We ran G0W0@ωB97X-D3(BJ)//ωB97X-D3(BJ) on gaseous BiCl3 (name: bismuth trichloride) (remark: not checked against measurements) and found that its binding energy of occupied level 8, counted from the highest, with levels of like energy grouped is 25.9 eV.
We ran G0W0@ωB97X-D3(BJ)//ωB97X-D3(BJ) on gaseous ZnMe(SMe) (name: (methanethiolato)(methyl)zinc) (remark: not checked against measurements) and found that its binding energy of occupied level 8, counted from the highest, with levels of like energy grouped is 16.8 eV, its binding energy of occupied level 9, counted from the highest, with levels of like energy grouped is 17.1 eV, its binding energy of occupied level 10, counted from the highest, with levels of like energy grouped is 20.0 eV, its binding energy of occupied level 11, counted from the highest, with levels of like energy grouped is 22.1 eV and its binding energy of occupied level 12, counted from the highest, with levels of like energy grouped is 23.8 eV.